DFT results

SiO2 in the SSZ-35 (STF) framework at 2 bar and 320 K, pure-component Cl2 by VASP (rev-vdW-DF2) -> Q_st 32.3 kJ mol⁻¹, barrier to molecular transport through the crystal 2.74 RT